Simulation summary

At the r2SCAN level, CeAg2S3 in Cmmm shows an average Bader volume per Ag atom of 20.5 Å3, an average Bader volume per Ce atom of 18.6 Å3 and an average Bader volume per S atom of 26.1 Å3.
According to r2SCAN, Ca3Pd2Ge7 in #65 has an average Bader volume per Ca atom of 13.8 Å3, an average Bader volume per Pd atom of 22.1 Å3 and an average Bader volume per Ge atom of 22.6 Å3.
According to r2SCAN+rVV10, Rh2Se in #63 has an average Bader volume per Rh atom of 15.4 Å3 and an average Bader volume per Se atom of 23.2 Å3.
According to r2SCAN, YPd3Pt2 in R-3m has an average Bader volume per Y atom of 12.6 Å3, an average Bader volume per Pd atom of 16.8 Å3 and an average Bader volume per Pt atom of 17.8 Å3.
At the r2SCAN+rVV10 level, Rb4NaAt5 in #166 shows an average Bader volume per Rb atom of 31.0 Å3, an average Bader volume per Na atom of 11.5 Å3 and an average Bader volume per At atom of 69.2 Å3.
According to r2SCAN, SmPdIn in #189 has an average Bader volume per Sm atom of 19.3 Å3, an average Bader volume per Pd atom of 24.5 Å3 and an average Bader volume per In atom of 23.7 Å3.
At the r2SCAN level, Pd4GaAl3 in R-3m shows an average Bader volume per Pd atom of 20.5 Å3, an average Bader volume per Ga atom of 12.3 Å3 and an average Bader volume per Al atom of 6.6 Å3.
At the r2SCAN level, NaMg2RuH7 in #194 shows an average Bader volume per Na atom of 9.3 Å3, an average Bader volume per Mg atom of 5.9 Å3, an average Bader volume per Ru atom of 17.9 Å3 and an average Bader volume per H atom of 9.8 Å3.
At the r2SCAN+rVV10 level, K2Cu2SeS in #38 shows an average Bader volume per K atom of 22.8 Å3, an average Bader volume per Cu atom of 19.9 Å3, an average Bader volume per Se atom of 42.1 Å3 and an average Bader volume per S atom of 38.2 Å3.
At the r2SCAN level, KSrAsO4 in #19 shows an average Bader volume per K atom of 18.2 Å3, an average Bader volume per Sr atom of 16.8 Å3, an average Bader volume per As atom of 7.6 Å3 and an average Bader volume per O atom of 16.1 Å3.
According to r2SCAN, K2GeSi6O15 in #9 has an average Bader volume per K atom of 20.9 Å3, an average Bader volume per Ge atom of 5.8 Å3, an average Bader volume per Si atom of 2.7 Å3 and an average Bader volume per O atom of 16.9 Å3.
At the r2SCAN level, 3R-CaGe2 in #166 shows an average Bader volume per Ca atom of 14.9 Å3 and an average Bader volume per Ge atom of 28.4 Å3.
According to r2SCAN, Sc2HfRu2 in #65 has an average Bader volume per Sc atom of 16.5 Å3, an average Bader volume per Hf atom of 12.8 Å3 and an average Bader volume per Ru atom of 26.0 Å3.
According to r2SCAN+U+rVV10, Rb3AgMn2Br8 in #164 has an average Bader volume per Rb atom of 31.2 Å3, an average Bader volume per Ag atom of 19.4 Å3, an average Bader volume per Mn atom of 14.8 Å3 and an average Bader volume per Br atom of 42.2 Å3.
At the r2SCAN level, PuPdGa in #194 shows an average Bader volume per Pu atom of 20.7 Å3, an average Bader volume per Pd atom of 22.0 Å3 and an average Bader volume per Ga atom of 17.7 Å3.
At the r2SCAN level, Zr6IrBi2 in #189 shows an average Bader volume per Zr atom of 18.2 Å3, an average Bader volume per Ir atom of 29.4 Å3 and an average Bader volume per Bi atom of 32.4 Å3.